First-principles data

According to HSE, Se on Cd's site in Cd3Se2S [Cc] (site 4a at 0.0 0.24 0.51) (remark: further charges may be stable) has an ε(2+/+) − E_v of 0.20 eV, an E_c − ε(2+/+) of 1.49 eV, an ε(+/0) − E_v of 0.56 eV and an E_c − ε(+/0) of 1.13 eV.

According to r2SCAN with HSE06 band edges, a H(i) center in tetragonal Cs3H5Zn [I4/mcm] (reservoirs: phases into which the host would decompose) has a formation energy at the VBM for charge state +1 of -0.67 eV, a formation energy at the VBM for charge state 0 of 1.98 eV and a formation energy at the VBM for charge state -1 of 4.03 eV.

At the r2SCAN+rVV10 level, a neutral Va(In) center in tetragonal Ag3CuIn4Te8 [P-4] (2g position, fractional coordinates 0, 0.5, 0.75, In-rich chemical potential) shows an energy of formation of 2.48 eV.

At the r²SCAN level, a dilute Ga impurity in hexagonal GeLiTb [P-62m] (remark: it replaces Ge; with a chemical potential of -2.46 eV for the replaced atom) shows a solution energy referenced to the solute's elemental chemical potential of -1.38 eV.

At the r²SCAN level, orthorhombic CuKNd2S4 (001) [Cmcm] (outermost layer KCuS, subsurface S, from the bulk band edges) (remark: 4f levels left out) shows a VBM depth below vacuum of 4.65 eV.

According to HSE, a Cl(O) center in delafossite copper indium oxide [R-3m] has an ε(+/0) − E_v of 1.59 eV and an E_c − ε(+/0) of 0.10 eV.

At the r2SCAN+U level, tetragonal Ba2Cr2CsF11 (101) [I4/mmm] (outermost layer half a plane of Cs, subsurface 2 F) shows a surface energy σ of 0.39 J/m2.

According to r2SCAN+rVV10, the (10-4) surface of Ba2GeTe2Se2 [P21/m] (ending in Ba0.5Te0.5 (out of Ba2GeTe2Se2) over half a plane of Ba2GeTe2Se2, Ba1.5GeTe1.5Se2 (out of Ba2GeTe2Se2) and Ba2GeTe2Se2, from the bulk band edges) has a VBM depth below vacuum of 3.55 eV.

According to HSE, an Y(Mg) center in rutile magnesium fluoride (remark: further charges may be stable) has a zero-phonon transition energy for hole capture by the q = 0 defect of 8.76 eV, a structural relaxation energy after a defect of charge 0 captures a hole of 1.47 eV, a mean phonon energy of the q → q + 1 hole-capture transition with q = 0 of 57 meV, a lower bound on the Huang–Rhys factor S for hole capture in charge state 0 of 25.6, a classical activation barrier to radiationless hole capture at a centre of charge 0 of 9.07 eV and a luminescence band maximum for radiative capture of a hole by the defect with charge 0 of 7.30 eV.

According to r²SCAN, cubic N12P6SeZn4 (100) [I-43m] (outermost layer half a plane of P, subsurface 2 Zn) has an occupied surface-state level above the bulk VBM of 1.16 eV, an E_CBM − E_SS (lowest unoccupied surface state) of 2.34 eV and a directionally averaged tensile surface stress of 2.9 N/m.

At the HSE level, H(i)-La(Ca) in cubic calcium fluoride [Fm-3m] (remark: the host may rearrange around La_Ca–H_i(-1); the host may rearrange around La_Ca–H_i(-2)) shows an ε(-/2-) − E_v of 9.38 eV and an E_c − ε(-/2-) of 0.07 eV.

At the r²SCAN level, a small hole polaron in monoclinic HKO8P2Zr [P2/c] shows a trapping energy of 1.21 eV, a height of the level above the top of the valence band of 2.81 eV, a distortion energy E_dist of 1.60 eV and a barrier height for site-to-site hopping of 0.50 eV.

According to r²SCAN, N(B)-N(B) in h-boron nitride has an ε(2+/+) − E_v of 0.34 eV and an ε(+/0) − E_v of 1.47 eV.

At the r2SCAN with HSE06 band edges level, an As(Se) center in cubic ruthenium diselenide [Pa-3] shows an ε(0/-) − E_v of 0.04 eV and an E_c − ε(0/-) of 1.22 eV.

At the r²SCAN level, a random alloy of Gd1.75La0.25CuO4 [I4/mmm] shows a ⟨d_NN(Gd–O)⟩ of 2.28 Å and a ⟨d_NN(La–O)⟩ of 2.36 Å.

According to r2SCAN with HSE06 band edges, Na on Sr's site in SrSeO4 [P21/c] has an ε(0/-) − E_v of 1.59 eV and an E_c − ε(0/-) of 4.37 eV.

According to r²SCAN, tetragonal CaNNiSi (101) [P4/nmm] (outermost layer Ca, subsurface Ni) has a surface energy σ of 1.50 J/m2.

At the r2SCAN+U level, orthorhombic gallium ferrite (010) [Pna2_1] (outermost layer O, subsurface half a plane of O and Fe) shows a Δz of surface O (positive away from the slab center) of 0.06 Å.

According to r2SCAN+rVV10 with HSE06 band edges, a Ba(In) center in monoclinic Ba3In2P4 [C2/c] (under the most favorable growth conditions for the defect) has a formation energy with the Fermi level at midgap of 1.92 eV.

At the r²SCAN level, orthorhombic HfN2Ti2 [Immm] shows a volume of 12.3 Å³ per atom.

According to r2SCAN+U, the (110) surface of γ-CoV2O6 [P-1] (ending in O over half a plane of O, O, V and V2O2) has a directionally averaged tensile surface stress of 1.3 N/m.

According to HSE, an O(i) center in monoclinic O9P2Sr2Ti [Cc] has an ε(2+/+) − E_v of 1.09 eV, an E_c − ε(2+/+) of 3.44 eV, an ε(+/0) − E_v of 1.57 eV, an E_c − ε(+/0) of 2.97 eV, an ε(0/2-) − E_v of 2.99 eV and an E_c − ε(0/2-) of 1.55 eV.

At the HSE level, orthorhombic IOTi [Pmmn] shows a calculated electronic band gap of a single layer of 1.77 eV.

According to r2SCAN with HSE06 band edges, a K(Ba) center in hexagonal BaO9Si3Sn [P-6c2] (remark: further charges may be stable) has an ε(0/-) − E_v of 1.39 eV and an E_c − ε(0/-) of 4.41 eV.

According to r²SCAN, the (103) surface of CuSnIrS4 [Imma] (ending in 2 S over Cu, SnIr2 and 2 S, from the bulk band edges) has an electron affinity of 4.27 eV.

At the r²SCAN level, orthorhombic CaZn2 [Imma] shows a volume of 20.6 Å³ per atom.

According to r²SCAN, a neutral Sc vacancy in Sc6AsS5 [C2/m] (site 8j at 0.25 0.33 0.75, Sc-rich) has an energy of formation of 1.24 eV.

At the r2SCAN with HSE06 band edges level, Al on Si's site in anorthite (CaAl2Si2O8) [P-1] (site 2i at 0.4 0.76 0.45) shows a no. of unpaired electrons for defect charge 0 of 1 and a no. of unpaired electrons for defect charge -1 of 0.00.

At the r2SCAN+rVV10 level, monoclinic Al2Bi4Sr3 (110) [C2/c] (outermost layer Bi, subsurface Al, from the bulk band edges) shows an electron affinity of 2.85 eV.

At the HSE level, Nb(Zr)-Ca(Zr) in baddeleyite (zirconia) (remark: the host may rearrange around Ca_Zr–Nb_Zr(+1)) shows a total spin moment for q = +1 of 0 μ_B.

At the r2SCAN+rVV10 level, the (0001) surface of 3R-WS2 [R3m] (ending in S over W) shows an average surface energy of 0.19 J/m2, a cleavage energy of 23.6 meV Å⁻² and an average of the principal surface stresses (mean of both faces, tension positive) of 0.1 N/m.

According to r2SCAN+rVV10, NaSnN [P63mc] has a single-layer strain on separation from the parent crystal of 1.9 %, a bulk interlayer spacing of 5.40 Å and a shortest interlayer contact distance d_min of 3.36 Å.